| formula | case | theory | remark | result |
|---|---|---|---|---|
| tetragonal P42/nmc phase of ZrO2 with La (6.25% of cation sites) and Sc (6.25% of cation sites), charge-balanced by vacancies on 3.12% of the O sublattice | no applied stress, one SQS realization with cell contents Zr28La2Sc2O62 | r2SCAN+rVV10 | the tetragonal cell is distorted, and is tetragonal only on average; the cell is held, and may deform if free | average transverse effective charge Z*T of La 4.28 e; average transverse effective charge Z*T of Zr 5.38 e; average transverse effective charge Z*T of Sc 3.94 e; average transverse effective charge Z*T of O -2.70 e |
| tetragonal (P42/nmc) Hf0.25Zr0.75O2 with La on 12.5% of the cation sites and compensating vacancies on 3.12% of the O sites | stress-free, one quasi-random Zr21Hf7La4O62 cell | r2SCAN+rVV10 | the tetragonal cell is distorted, and is tetragonal only on average | average transverse effective charge Z*T of La 4.23 e; average transverse effective charge Z*T of Zr 5.38 e; average transverse effective charge Z*T of Hf 5.24 e; average transverse effective charge Z*T of O -2.69 e |